Calculated properties

Cu2Al [I41/amd], (001) surface, 11.1 Å film; r²SCAN+D3(BJ)-ATM (remark: doubtful); work function φ 4.52 eV
AgLiCl$_2$ [I$\bar{4}$2d], neutral Li vacancy, 32-atom cell, μ$_i$ = μ$_i$(pure element); hybrid DFT (HSE06) (remark: doubtful: it includes the strain energy of another functional's geometry); formation enthalpy 4.94 eV
ordered Ga$_{0.4}$Al$_{0.6}$P$_{0.2}$As$_{0.8}$ [R3m], (11$\bar{2}$0)-oriented surface, 8.0 Å thick film; DFT (LDA) (remark: doubtful: it includes the strain energy of another functional's geometry); specific surface energy 0.87 J/m²
YLaMg$_4$ [F$\bar{4}$3m], Li-on-Mg substitution, substituted fraction x = 1/32; DFT (r2SCAN); substitution energy 0.28 eV